Simulation summary

compound & system & method & oxygen-17 hyperfine interaction tensor eigenvalue closest to zero [MHz] & ¹⁷O HFC principal value A$_{ii}$ (second largest in magnitude) [MHz] & ¹⁷O HFC principal value A$_{ii}$ (greatest in magnitude) [MHz] & core-polarisation term of the isotropic ¹⁷O HFCC [MHz] \\
\hline
alpha-aluminum(III) oxide & C-Mg pair (C$_{O}$–Mg$_{Al}$), charge -1, spin 1, about C1 symmetry, nucleus: O with 4 Al at 1.85 to 1.97 Å, 2.69 Å from the atom with the most spin & HSE06 & -11.2 & -11.4 & -21.4 & 2.35 \\